Computed values

DFT (r2SCAN) predicts that Sc2MnGe2 (space group P4/mbm) has a small-sphere absorption in water over the 400–700 nm range of 15 μm²/μm³ and a small-sphere absorption in water over the 700–1350 nm range of 7.1 μm²/μm³.
DFT (r2SCAN) predicts that Sc2Co3 (space group Immm, orthorhombic) has a partial DOS of Sc 3d states at E_F per eV and Sc atom of 0.45 and a partial DOS of Co 3d states at E_F per eV and Co atom of 0.51.
r2SCAN+U shifted to the HSE06 gap gives GaCrV2O6 (space group R3) a refractive index in the long-wavelength limit of 2.20, an ε_∞ of 4.84, a RI at 589 nm of 2.30, a static electronic birefringence of 0.035, a birefringence at a wavelength of 589 nm of 0.048 and a photon energy at which the direct absorption coefficient reaches 1 μm⁻¹ of 2.66 eV.
DFT (r2SCAN) gives Nd5Si3C (space group P63/mcm, hexagonal) a spectral reflectance R(λ) at 450 nm of 41 %, a spectral reflectance R(λ) at 550 nm of 44 %, a spectral reflectance R(λ) at 633 nm of 44 % and a spectral reflectance R(λ) at 650 nm of 44 %.
r2SCAN+rVV10 predicts that C7H16NPSi (space group P21/m) has a stiffness coefficient c44 of 3.4 GPa, a stiffness coefficient c55 of 7.8 GPa, a stiffness coefficient c66 of 3.0 GPa, a stiffness coefficient c15 of 1.4 GPa, a stiffness coefficient c25 of 0.2 GPa and a stiffness coefficient c35 of -1.8 GPa.
DFT (r2SCAN) predicts that CrB-type NiB has a DOS at E_F of 0.26 per eV per atom.
r2SCAN+rVV10 predicts that KNa2SbSe4 (space group I-42m, tetragonal) has a calculated E_gap of 1.77 eV.
DFT (r2SCAN) predicts that LaScPt2Ge2 (space group P-3m1, trigonal) has a Pt–Ge nearest-neighbor distance of 2.53 angstrom, a Sc–Pt nearest-neighbor distance of 2.87 angstrom and a La–Ge nearest-neighbor distance of 3.29 angstrom.